According to r2SCAN, Sr₂Au₄ZnGa₃ (P4̄m2, #115) has a C_abs/V of a small sphere in water (400–700 nm) of 21 μm²/μm³ and a C_abs/V of a small sphere in water (700–1350 nm) of 4.8 μm²/μm³.
According to r2SCAN, LaGaAl (C2/m, #12) has a C_abs/V of a small sphere in water (400–700 nm) of 12 μm²/μm³ and a C_abs/V of a small sphere in water (700–1350 nm) of 4.5 μm²/μm³.
At the r2SCAN level, CuAg2Zn (P4mm) shows a C_abs/V of a small sphere in water (400–700 nm) of 35 μm²/μm³ and a C_abs/V of a small sphere in water (700–1350 nm) of 1.1 μm²/μm³.
According to r2SCAN, Hf4ZnC2Bi (P-6m2) has a C_abs/V of a small sphere in water (400–700 nm) of 20 μm²/μm³ and a C_abs/V of a small sphere in water (700–1350 nm) of 4.9 μm²/μm³.